[LDA+U+SOC] GdTlSe2 [R-3m], (11-20) surface, 4.1 Å film (remark: doubtful: it includes the strain energy of another functional's geometry): E_surf = 0.57 J/m2
[MS0] Y3Cu2 [No. 65], (100) face, 6.6 Å slab (remark: doubtful: it includes the strain energy of another functional's geometry): E_surf = 1.18 J/m2
[PBEsol] VRh3 [P63/mmc], (0001) surface, 10.7 Å film: E_surf = 2.68 J/m2
[r2SCAN] LaIr [P63/mmc], (10-10) surface, 11.5 Å film: E_surf = 1.00 J/m2
[PET-OMat-S (machine-learned potential)] MgHfZrZn [P4mm], (110) surface, 4.4 Å film: E_surf = 1.21 J/m2
[r2SCAN+SOC] RhCu5 [No. 65], (100) face, 5.5 Å slab (remark: doubtful: it includes the strain energy of another functional's geometry): E_surf = 1.93 J/m2
[rev-vdW-DF2] Ge3SSeTe [No. 8], (010) face, 7.9 Å slab (remark: doubtful: it includes the strain energy of another functional's geometry): E_surf = 0.37 J/m2
[LDA (VWN)] Heusler ZrNi2Ga [No. 225], (110) face, 4.3 Å slab (remark: doubtful: it includes the strain energy of another functional's geometry): E_surf = 1.87 J/m2
[LDA] BeZn4S3Te2 [No. 160], (11-20) face, 7.9 Å slab (remark: doubtful: it includes the strain energy of another functional's geometry): E_surf = 0.29 J/m2
[MS-PBEl] aragonite calcium carbonate [No. 62], (001) face, 15.9 Å slab (remark: doubtful: it includes the strain energy of another functional's geometry): E_surf = 0.58 J/m2 [lab value: CaCO3 (R-3c): surface energy 0.23 J/m² (single crystal, 298 K)]
[r2SCAN] SrPd4Si2 [No. 136], (001) face, 3.8 Å slab: E_surf = 1.31 J/m2
[BEEF-vdW] Pt3Au2Cu4 [C2/m], (100) surface, 16.0 Å film (remark: doubtful: it includes the strain energy of another functional's geometry): E_surf = 1.45 J/m2
[PBEsol] CaMnF6 [C2/m], (010) surface, 8.6 Å film: E_surf = 0.58 J/m2
[BEEF-vdW] Ti5MnPt6 [No. 71], (001) face, 11.8 Å slab (remark: doubtful: it includes the strain energy of another functional's geometry): E_surf = 2.09 J/m2
[r2SCAN+D4+SOC] ordered Mg0.25Cd0.75S0.25Te0.75 [No. 156], (11-20) face, 8.9 Å slab (remark: doubtful: it includes the strain energy of another functional's geometry): E_surf = 0.29 J/m2
[PBEsol] FrSnAs [No. 186], (10-10) face, 3.7 Å slab: E_surf = 0.38 J/m2